| Compound | Space group | Theory | B0 [GPa] |
|---|---|---|---|
| orthorhombic Cu₂SiSe₃ | Imm2 | HSE06 | 66 |